crystal; symmetry; case; theory; remark; result
Zn+Ti co-substituted rocksalt Al₀.₆₇Sc₀.₃₃N (cation-site fractions: 2.08% Zn, 2.08% Ti); -; 0 GPa, Al₃₀Sc₁₆TiZnN₄₈ quasirandom supercell, single configuration; DFT (r2SCAN); the same calculation in r2SCAN+rVV10 missed its lab check; ΔE vs. wurtzite (B4) 145.8 meV per formula unit
amorphous In-Ga-Zn-O (In:Ga:Zn = 2:1:2); -; In atom (bonded to 5 O at 2.08 to 2.22 Å), undefected host, quenched structure no. 5; HSE06 on r2SCAN geometries; "such values missed their lab check, which had only other elements; a learned potential made the glass"; ¹¹⁵In quadrupolar coupling constant C_Q 182 MHz
β-Si₃N₄(0001) with surface densities of 6.0 nm⁻² for NH₂ and 6.0 nm⁻² for NH; -; band of the scissor of NH2 bonded to Si (one mode per cell) at the reacting site after the step N-Hf(NH2)(NMe2)2* + NH3 → N-Hf(NH2)2(NMe2)* + HNMe2 (earlier: Hf(NMe2)4 binds at N-H and loses NMe2 as HNMe2, then NH3 replaces the grafted group's NMe2 with NH2, releasing HNMe2), lateral cell size 1.5 nm²; DFT-PBEsol; "such values missed their lab check in r2SCAN+rVV10; another conformer than in r2SCAN+rVV10; the product may have lower forms"; harmonic vibrational frequency 1457 1/cm
titanium nitride (TiN); Fm3̄m; Ca diffusion by exchange with a vacancy, on the Ti sublattice, in a pair with one Ti vacancy; RPBE on r2SCAN geometries; not checked against measurements; binding energy of the solute–vacancy pair (positive values mean binding) 0.03 eV